Relaxed structures from a DFT study of Mn on Ti's site in TiO2 (I41/amd)

They can include metastable forms, forms that only their symmetry keeps from distorting, and reference structures, such as a clean host or a free molecule. Many lattices were held, and may come from another functional. Learned potentials proposed many of the starting structures, and made any amorphous part.

A supercell with the defect (1 Mn, 108 O and 53 Ti atoms, charge -1, net moment 4 μB), relaxed in HSE06:
162
Lattice="-3.7775 7.5551 9.5809 -7.5551 3.7775 -9.5809 -13.2214 -1.8888 4.7904" pbc="T T T"
O -7.556 2.834 -6.483
O -15.129 2.838 -6.398
O -11.364 2.838 -6.381
Ti -13.233 2.835 -5.984
Ti -9.456 2.836 -6.038
Ti -5.659 2.834 -6.037
O -13.239 4.727 -5.565
O -9.442 4.722 -5.581
O -16.978 2.845 -4.01
O -13.229 2.834 -4.004
O -9.434 2.835 -4.021
O -5.674 2.834 -4.017
O -9.45 6.608 -4.014
Ti -16.996 4.727 -3.592
Ti -13.218 4.719 -3.592
Ti -9.443 4.706 -3.606
O -15.109 4.737 -3.173
O -11.332 4.714 -3.186
O -7.554 4.724 -3.181
O -16.97 0.941 -1.587
O -13.203 0.933 -1.609
O -9.435 0.937 -1.622
O -5.666 0.947 -1.62
O -1.889 0.943 -1.605
O -20.778 4.73 -1.615
O -16.995 4.714 -1.613
O -13.219 4.707 -1.619
O -9.44 4.704 -1.626
O -5.668 4.719 -1.623
O -13.22 8.498 -1.605
O -9.447 8.497 -1.607
Ti -15.104 0.941 -1.192
Ti -11.327 0.938 -1.197
Ti -7.556 0.942 -1.203
Ti -3.782 0.948 -1.197
Ti -18.889 4.723 -1.201
Ti -15.109 4.721 -1.197
Ti -11.329 4.715 -1.203
Ti -7.557 4.721 -1.204
Ti -11.334 8.491 -1.15
O -18.886 2.831 -0.791
O -15.095 2.831 -0.777
O -11.321 2.815 -0.786
O -7.551 2.829 -0.781
O -3.773 2.839 -0.782
O -18.883 6.611 -0.78
O -15.103 6.607 -0.782
O -11.328 6.582 -0.808
O -7.56 6.604 -0.782
O -11.334 10.389 -0.705
O -15.103 0.943 0.791
O -11.337 0.937 0.782
O -7.562 0.944 0.778
O -3.807 0.956 0.776
O -18.894 4.719 0.773
O -15.125 4.721 0.777
O -11.331 4.699 0.762
O -7.55 4.717 0.774
O -11.333 8.414 0.768
O -15.142 8.491 0.776
Ti -18.888 2.818 1.185
Ti -15.108 2.831 1.196
Ti -11.332 2.832 1.192
Ti -7.555 2.829 1.195
Ti -3.779 2.835 1.198
Ti -22.678 6.604 1.205
Ti -18.896 6.603 1.197
Ti -15.116 6.608 1.197
Ti -11.331 6.61 1.197
Ti -7.55 6.605 1.197
Ti -15.114 10.389 1.197
Mn -11.335 10.389 1.195
O -17.002 2.83 1.61
O -13.222 2.841 1.609
O -9.442 2.831 1.615
O -5.672 2.841 1.62
O -20.783 6.606 1.619
O -17.009 6.604 1.617
O -13.233 6.59 1.614
O -9.433 6.588 1.619
O -13.312 10.389 1.623
O -11.341 -0.943 3.187
O -15.115 2.85 3.169
O -7.558 2.837 3.175
O -3.784 2.828 3.177
O -11.332 2.85 3.17
O -18.893 6.607 3.174
O -15.119 6.622 3.173
O -11.332 6.61 3.172
O -7.549 6.615 3.177
Ti -13.225 -0.93 3.642
Ti -9.452 -0.941 3.6
Ti -17.004 2.839 3.587
Ti -13.224 2.846 3.589
Ti -9.449 2.841 3.592
Ti -5.672 2.838 3.598
Ti -1.892 2.836 3.592
Ti -20.783 6.612 3.597
Ti -17.007 6.615 3.593
Ti -13.226 6.619 3.585
Ti -9.445 6.616 3.588
Ti -5.666 6.613 3.599
O -13.225 0.976 3.986
O -9.456 0.953 4.012
O -17.003 4.724 4.01
O -13.226 4.74 4.003
O -9.44 4.727 4.011
O -5.664 4.723 4.018
O -20.776 8.499 4.013
O -17.016 8.498 4.016
O -13.223 8.508 3.999
O -9.442 8.503 4.002
O -13.222 -0.856 5.562
O -17.007 2.838 5.565
O -9.437 2.843 5.568
O -5.663 2.836 5.575
O -13.221 2.861 5.555
O -20.752 6.599 5.566
O -16.997 6.609 5.571
O -13.22 6.622 5.561
O -9.44 6.616 5.566
O -5.669 6.609 5.576
Ti -13.222 0.948 5.989
Ti -16.995 4.722 5.99
Ti -13.218 4.728 5.982
Ti -9.437 4.73 5.988
Ti -5.652 4.722 6
Ti -20.775 8.499 5.989
Ti -16.998 8.499 5.994
Ti -13.218 8.511 5.977
Ti -9.437 8.513 5.98
O -15.122 0.972 6.41
O -11.325 0.975 6.41
O -18.883 4.716 6.412
O -15.11 4.729 6.408
O -11.33 4.735 6.406
O -7.553 4.729 6.412
O -3.779 4.73 6.413
O -22.578 8.498 6.418
O -18.865 8.498 6.424
O -15.103 8.503 6.404
O -11.328 8.502 6.403
O -7.553 8.505 6.408
O -16.995 4.718 7.967
O -13.219 4.717 7.963
O -9.445 4.717 7.964
Ti -15.108 4.722 8.388
Ti -11.334 4.723 8.384
Ti -7.556 4.724 8.387
O -15.113 2.833 8.805
O -18.87 6.606 8.811
O -15.102 6.602 8.807
O -11.328 6.609 8.803
O -7.563 6.612 8.8
O -15.113 4.718 10.364
O -11.346 4.72 10.36
Ti -18.871 6.609 10.791
Ti -15.121 6.607 10.789
Ti -11.339 6.607 10.785
O -17.001 6.6 11.205
O -13.233 6.61 11.205
O -9.473 6.61 11.211
